DFT results

Task: estimate the EAM (force field) result for the Ni₃PtFe₄ (11-20) surface [R3m, No. 160] (slab thickness = 5.1 Å).
Answer: surface energy 2.03 J/m2

Q: What does PET-OMat-S (machine-learned potential) give for the In₅TiSc₄ (101) surface [P4/mmm, No. 123] (slab thickness = 9.3 Å)?
A: The surface energy is 1.14 J/m2.

Q: What does HSE06 hybrid DFT give for the Ba₄TeI₄ (010) surface [C2/m, No. 12] (slab thickness = 9.7 Å) (remark: doubtful: it includes the strain energy of another functional's geometry)?
A: The surface energy is 0.33 J/m2.

Task: estimate the HSE06 hybrid DFT result for the Sn₂Cu (111) surface [Fm-3m, No. 225] (slab thickness = 18.5 Å) (remark: doubtful: it includes the strain energy of another functional's geometry).
Answer: surface energy 0.50 J/m2

Task: estimate the HSE06 hybrid DFT result for the ZnCuTe₂ (11-20) surface [P3m1, No. 156] (slab thickness = 4.1 Å) (remark: doubtful: it includes the strain energy of another functional's geometry).
Answer: surface energy 0.25 J/m2

Task: estimate the PET-MAD-S 1.6 (machine-learned potential) result for the (10-10) surface of Ti4Ru [R-3m] (5.1 Å film).
Answer: surface energy 2.52 J/m2

Q: What does PET-OMat-S (machine-learned potential) give for the D03 Fe₃Ge (110) surface (slab thickness = 4.0 Å)?
A: The surface energy is 1.67 J/m2.

Task: estimate the MS0 result for the RuMgO₄ (001) surface [P2₁/c, No. 14] (slab thickness = 7.5 Å) (remark: doubtful: it includes the strain energy of another functional's geometry).
Answer: surface energy 1.13 J/m2

Q: What does r2SCAN meta-GGA give for the Cd₅S₂SeTe₂ (010) surface [Cm, No. 8] (slab thickness = 6.5 Å)?
A: The surface energy is 0.35 J/m2.

Q: What does r2SCAN meta-GGA give for the Fe₃CrNb₂ (10-10) surface [P6₃/mmc, No. 194] (slab thickness = 8.3 Å) (remark: doubtful)?
A: The surface energy is 2.66 J/m2.

Q: What does HSE06 hybrid DFT give for the BiAu₂BaSb (100) surface [P4/nmm, No. 129] (slab thickness = 7.4 Å) (remark: doubtful: it includes the strain energy of another functional's geometry)?
A: The surface energy is 0.49 J/m2.

Task: estimate the MACE-MPA-0 (machine-learned potential) result for the Sc₄CN (010) surface [C2/m, No. 12] (slab thickness = 4.9 Å).
Answer: surface energy 1.63 J/m2

Task: estimate the MACE-MPA-0 (machine-learned potential) result for the Pt₃Fe (100) surface [I4/mmm, No. 139] (slab thickness = 5.8 Å).
Answer: surface energy 2.07 J/m2

Q: What does HSE03+SOC give for the AlAg₂Ba (10-10) surface [P6₃/mmc, No. 194] (slab thickness = 7.9 Å) (remark: doubtful: it includes the strain energy of another functional's geometry)?
A: The surface energy is 0.81 J/m2.

Q: What does MEAM (force field) give for the (10-10) surface of Mn3Ni [P63/mmc] (12.8 Å film)?
A: The surface energy is 1.51 J/m2.

Q: What does PET-OMAD-S (machine-learned potential) give for the Ga₂RuCa (010) surface [Pnma, No. 62] (slab thickness = 10.2 Å)?
A: The surface energy is 1.12 J/m2.

Task: estimate the PET-OMat-S (machine-learned potential) result for the NiRhRu₄ (11-20) surface [P3m1, No. 156] (slab thickness = 5.3 Å).
Answer: surface energy 2.89 J/m2

Task: estimate the MACE-MPA-0 (machine-learned potential) result for the ZnAuLaAs₂ (11-20) surface [P3m1, No. 156] (slab thickness = 6.5 Å).
Answer: surface energy 0.70 J/m2

Task: estimate the PET-OMAD-S (machine-learned potential) result for the Sn₃CdSe₄ (10-10) surface [R-3m, No. 166] (slab thickness = 4.8 Å) (remark: doubtful: the cells may differ in a second way, such as a distortion that only some of them made, so their differences needn't come from the stated change).
Answer: surface energy 0.30 J/m2

Task: estimate the r2SCAN meta-GGA result for the (001) surface plane of cobalt monosilicide (CoSi) [P2₁/c, No. 14] (slab thickness = 9.0 Å).
Answer: surface energy 1.96 J/m2

Task: estimate the r2SCAN meta-GGA result for the Al₂CaTe₄ (100) surface [I422, No. 97] (slab thickness = 12.0 Å).
Answer: surface energy 0.15 J/m2

Q: What does HSE06 hybrid DFT give for the Ni₂YLaGe₄ (110) surface [Amm2, No. 38] (slab thickness = 4.4 Å) (remark: doubtful: it includes the strain energy of another functional's geometry)?
A: The surface energy is 1.29 J/m2.

Q: What does r2SCAN meta-GGA give for the Al₆CoGe₂ (10-10) surface [P-62m, No. 189] (slab thickness = 17.2 Å)?
A: The surface energy is 0.76 J/m2.

Q: What does PET-MAD-S 1.6 (machine-learned potential) give for the In₂PAs (11-20) surface [P-6m2, No. 187] (slab thickness = 5.8 Å)?
A: The surface energy is 0.51 J/m2.